Calculated properties

Within r2SCAN + T-matrix and Boltzmann transport, a Ti dopant on an In site (Ti_In) in wurtzite indium mononitride (P6₃mc, No. 186) (1E20 defects/cc, defect charge +1, free-carrier scattering off) (remark: this method missed its lab check on dopants that give free carriers) is found to have a mean inverse phonon lifetime at 0.5 THz from the defect mass difference alone of 0.0067 ns⁻¹, a mean inverse phonon lifetime at 1 THz from the defect mass difference alone of 0.10 ns⁻¹, a mean inverse phonon lifetime at 1.5 THz from the defect mass difference alone of 0.50 ns⁻¹, a mean inverse phonon lifetime at 2 THz from the defect mass difference alone of 1.6 ns⁻¹, a mean inverse phonon lifetime at 3 THz from the defect mass difference alone of 15 ns⁻¹ and a mean inverse phonon lifetime at 4 THz from the defect mass difference alone of 38 ns⁻¹. A Zn dopant on a Ga site (Zn_Ga) in corundum-type gallium sesquioxide (1 × 10^20 defects per cm^3, each with charge +1 and 2 unpaired electrons, no phonon scattering by free carriers) was studied in r2SCAN + T-matrix and Boltzmann transport (remark: this method missed its lab check on dopants that give free carriers; leaves out scattering by the defect's spin or reorientation; the change in the bonds probably reaches beyond the atoms calculated; sensitive to a small gap between the defect's levels), where its mean inverse phonon lifetime at 1.5 THz from the defect mass difference alone equals 0.00097 ns⁻¹, its mean inverse phonon lifetime at 2 THz from the defect mass difference alone equals 0.0034 ns⁻¹, its mean inverse phonon lifetime at 3 THz from the defect mass difference alone equals 0.025 ns⁻¹, its mean inverse phonon lifetime at 4 THz from the defect mass difference alone equals 0.17 ns⁻¹, its mean inverse phonon lifetime at 6 THz from the defect mass difference alone equals 0.40 ns⁻¹ and its mean inverse phonon lifetime at 8 THz from the defect mass difference alone equals 0.55 ns⁻¹. Co on Al's site in AlSb (F-43m) (charge -1, 3 unpaired electrons, no free-carrier scattering, 1e20 defects/cm³) was studied in r2SCAN + T-matrix and Boltzmann transport (remark: this method missed its lab check on dopants that give free carriers; leaves out scattering by the defect's spin or reorientation), where its mean inverse phonon lifetime at 0.5 THz from the defect mass difference alone equals 0.0048 ns⁻¹, its mean inverse phonon lifetime at 1 THz from the defect mass difference alone equals 0.11 ns⁻¹, its mean inverse phonon lifetime at 1.5 THz from the defect mass difference alone equals 1.4 ns⁻¹, its mean inverse phonon lifetime at 2 THz from the defect mass difference alone equals 6.1 ns⁻¹ and its mean inverse phonon lifetime at 3 THz from the defect mass difference alone equals 4.1 ns⁻¹. Within HSE06 (partly with r2SCAN force constants) + T-matrix and Boltzmann transport, Cr on Ga's site in zinc-blende GaAs (F-43m) (neutral, 3 unpaired electrons, 1e20 defects/cm³) (remark: the same calculation in r2SCAN missed its lab check; leaves out scattering by the defect's spin or reorientation; rough, as its electronic state depends on the k-points; rough, as an atom is too loosely held to be harmonic) is found to have a mean inverse phonon lifetime at 0.5 THz from the defect mass difference alone of 0.00067 ns⁻¹, a mean inverse phonon lifetime at 1 THz from the defect mass difference alone of 0.013 ns⁻¹, a mean inverse phonon lifetime at 1.5 THz from the defect mass difference alone of 0.091 ns⁻¹, a mean inverse phonon lifetime at 2 THz from the defect mass difference alone of 0.66 ns⁻¹, a mean inverse phonon lifetime at 3 THz from the defect mass difference alone of 3.6 ns⁻¹ and a mean inverse phonon lifetime at 4 THz from the defect mass difference alone of 0.54 ns⁻¹. Within PBEsol (partly with r2SCAN force constants) + T-matrix and Boltzmann transport, a Sn dopant on a Sb site (Sn_Sb) in zinc-blende gallium(III) antimonide (1E20 defects/cc, defect charge -1, free-carrier scattering off) (remark: the same calculation in r2SCAN missed its lab check on dopants that give free carriers; the host's gap nearly or wholly closes in this functional) is found to have a mean inverse phonon lifetime at 0.5 THz from the defect mass difference alone of 4.4e-05 ns⁻¹, a mean inverse phonon lifetime at 1 THz from the defect mass difference alone of 0.0012 ns⁻¹, a mean inverse phonon lifetime at 1.5 THz from the defect mass difference alone of 0.022 ns⁻¹, a mean inverse phonon lifetime at 2 THz from the defect mass difference alone of 0.024 ns⁻¹ and a mean inverse phonon lifetime at 3 THz from the defect mass difference alone of 0.0097 ns⁻¹. W on Al's site in wurtzite AlN (P63mc) (charge +2, 1 unpaired electron, no free-carrier scattering, 1e20 defects/cm³) was studied in PBEsol (partly with r2SCAN force constants) + T-matrix and Boltzmann transport (remark: the same calculation in r2SCAN missed its lab check on dopants that give free carriers; leaves out scattering by the defect's spin or reorientation; from a small supercell, whose images affect the defect strongly; the force constants are rough; sensitive to a small gap between the defect's levels), where its mean inverse phonon lifetime at 2 THz from the defect mass difference alone equals 9.1 ns⁻¹, its mean inverse phonon lifetime at 3 THz from the defect mass difference alone equals 190 ns⁻¹, its mean inverse phonon lifetime at 4 THz from the defect mass difference alone equals 420 ns⁻¹, its mean inverse phonon lifetime at 6 THz from the defect mass difference alone equals 72 ns⁻¹, its mean inverse phonon lifetime at 8 THz from the defect mass difference alone equals 65 ns⁻¹ and its mean inverse phonon lifetime at 12 THz from the defect mass difference alone equals 72 ns⁻¹. Within r2SCAN + T-matrix and Boltzmann transport, a Ge dopant on a Zr site (Ge_Zr) in baddeleyite (zirconium(IV) oxide) (electrically neutral, 1x10^20 defects/cc) (remark: this method missed its lab check; the host's anharmonic force constants fit less well than usual) is found to have a mean inverse phonon lifetime at 1.5 THz from the defect mass difference alone of 0.021 ns⁻¹, a mean inverse phonon lifetime at 2 THz from the defect mass difference alone of 0.069 ns⁻¹, a mean inverse phonon lifetime at 3 THz from the defect mass difference alone of 0.49 ns⁻¹, a mean inverse phonon lifetime at 4 THz from the defect mass difference alone of 1.8 ns⁻¹, a mean inverse phonon lifetime at 6 THz from the defect mass difference alone of 5.7 ns⁻¹ and a mean inverse phonon lifetime at 8 THz from the defect mass difference alone of 6.2 ns⁻¹. Within HSE06 (partly with r2SCAN force constants) + T-matrix and Boltzmann transport, a Ni dopant on an Al site (Ni_Al) in zinc-blende aluminium arsenide (F4̄3m, No. 216) (neutral charge state, spin moment 3 μ_B, defect density 1×10²⁰ cm⁻³) (remark: the same calculation in r2SCAN missed its lab check; leaves out scattering by the defect's spin or reorientation) is found to have a mean inverse phonon lifetime at 0.5 THz from the defect mass difference alone of 0.0029 ns⁻¹, a mean inverse phonon lifetime at 1 THz from the defect mass difference alone of 0.055 ns⁻¹, a mean inverse phonon lifetime at 1.5 THz from the defect mass difference alone of 0.39 ns⁻¹, a mean inverse phonon lifetime at 2 THz from the defect mass difference alone of 2.3 ns⁻¹, a mean inverse phonon lifetime at 3 THz from the defect mass difference alone of 15 ns⁻¹ and a mean inverse phonon lifetime at 4 THz from the defect mass difference alone of 8.9 ns⁻¹.